TlZr3N5 (Cmcm) | r2SCAN | calculated VBM–CBM gap: 0.86 eV